Simulation summary

Formula	Symmetry	Method	Result
Ca2TeI2	R-3m	optB88-vdW	hole mass (harmonic mean over directions) 0.569 m_e; shear modulus (Hill average) 10.70 GPa; Young's modulus (Hill average) 27.13 GPa; elastic constant C11 44.08 GPa; elastic constant C12 12.14 GPa
CsZnAs	P-6m2	PBEsol+D3(BJ)	hole mass (harmonic mean over directions) 0.171 m_e
Li4Zn4As3P	Cm	r2SCAN+D3(BJ)-ATM	hole mass (harmonic mean over directions) 0.206 m_e; energy of mixing from LiZnAs and LiZnP in the P63mc structure 2.985 meV/atom
MgCdZn2Se4	R3m	r2SCAN+D3(BJ)	hole mass (harmonic mean over directions) 0.411 m_e